ωB97M-V/SMD//B3LYP-D4 gives the aqueous cleavage of the Si-O bond of Si(CH3)(OH)2-OSiH3 (a cluster model of a low-k organosilicate) by acetic acid (3 further explicit waters, etchant at 1 mol/L, associative path) (remark: this method missed its lab check) an electronic energy change on forming the reactant complex from the isolated reactants of -47.7 kJ/mol, an electronic energy of the first transition structure (Si–O formation accompanied by H transfer) measured from the reactants at infinite separation of 23.8 kJ/mol, an electronic energy ΔE of the addition intermediate referenced to the free reactants of 15.8 kJ/mol, an electronic energy of TS2 (Si-O bond cleavage) relative to the separated reactants of 22.2 kJ/mol and an electronic energy change from the isolated reactants to the product complex of -15.9 kJ/mol.
ωB97M-V/SMD//B3LYP-D4 with 12 explicit outer waters and a learned potential's vibrations predicts that the aqueous conversion of [As(C2O4)(OH)2]⁻ (seesaw, singlet, ligand bound by 2 carboxyl O) to [As(C2O4)(OH)2]⁻ (trigonal pyramidal, singlet, ligand bound by 1 carboxyl O) (ligand, in any protonation state: oxalate) (remark: not checked against measurements; unsure by about 10 kJ/mol) has a standard Gibbs free energy change at 25 °C of 6.0 kJ/mol.
r2SCAN+rVV10 predicts that NH2 on GaN(0001) covered by F at three-quarters of a monolayer, counted per top Ga atom (associative (non-dissociative) adsorption at 0.95 nm⁻²) (remark: the slab has an unscreened polarization field; a bond of the surface opens) has a surface preparation energy (distortion to the adsorption geometry) of 0.52 eV, a molecular deformation energy on adsorption of 0.12 eV, an adsorbate-surface interaction energy relative to the deformed fragments of -2.74 eV, a nonlocal dispersion contribution to the adsorption energy of -0.13 eV, a ΔZPE_ads of 0.15 eV and a highest adsorbate harmonic frequency of 3525 cm^-1.
LC-ωPBE-D3(BJ)/SMD//B3LYP-D4 gives the cleavage of the Ge–Ge bond in GeH2(GeH3)-GeH3 (Ge cluster model) by F⁻ in aqueous solution (1 explicit waters beyond the reactants, c(etchant) = 1 mol/L, direct, no adduct) (remark: this method missed its lab check; the change with temperature is unreliable; with so few waters the barrier may be far off; ωB97M-V's barriers for Ge and SiGe are far above those from measured etch rates) a lg(k/s⁻¹) per bond from Eyring theory at 80 °C and c(etchant) = 1 mol/L of -8.6.
PBEsol on rescaled r2SCAN geometries predicts that a freestanding (112) thin film (t = 0.7 nm) of Al3Hf in No. 139 (Al3Ti-type (D0₂₂), 3 atomic layers, at 300 K, current direction [1-10]) (remark: not checked against measurements) has a ballistic Landauer conductance per unit width at μ − EF = -0.2 eV of 4.59 G₀/nm, a ballistic Landauer conductance per unit width at μ − EF = -0.1 eV of 4.70 G₀/nm, a ballistic Landauer conductance per unit width at μ − EF = +0.1 eV of 4.16 G₀/nm and a ballistic Landauer conductance per unit width at μ − EF = +0.2 eV of 3.58 G₀/nm.
HSE06 hybrid DFT gives monoclinic (P21/c) HfO2 with Sc on 6.25% of the cation sites and V on 6.25% of the cation sites (stress-free, one quasi-random Hf28Sc2V2O64 cell) an orientationally averaged static dielectric constant, clamped cell of 19.4, a lowest principal static dielectric constant at constant strain of 14.7, an intermediate principal static dielectric constant at constant strain of 20.3 and a maximum principal value of the clamped static dielectric tensor (constant strain) of 23.0.
DFT (PBEsol) gives monoclinic Hf0.25Zr0.75O2, space group P21/c, doped with strontium (6.25% of cation sites) and containing 3.12% compensating oxygen vacancies (unstressed, disorder represented by a single Zr23Hf7Sr2O62 quasirandom cell) an orientationally averaged static dielectric constant, clamped cell of 20.2, a lowest principal static dielectric constant at constant strain of 16.8, an intermediate principal static dielectric constant at constant strain of 21.4 and a maximum principal value of the clamped static dielectric tensor (constant strain) of 22.4.
HSE06 hybrid DFT predicts that F on O's site next to Zn on Al's site in alpha-Al2O3 in R-3c (charge +1, spin 1/2, about C1 symmetry, nucleus: O with 3 Al at 1.84 to 1.95 Å and 1 Zn at 1.91 Å, 2.78 Å from the atom with the most spin) has a Fermi contact hyperfine coupling a_iso of ¹⁷O of -4.91 MHz, a ¹⁷O anisotropic HFCC A_aniso (A∥ = A_iso + 2A_aniso) of -5.19 MHz, a ¹⁷O CQ of 2.69 MHz, an EFG asymmetry parameter η of 0.75, a net unpaired spin inside the atomic Voronoi polyhedron of 0.028 electrons and a s-orbital spin population in the atom's PAW sphere of 0.001 electrons.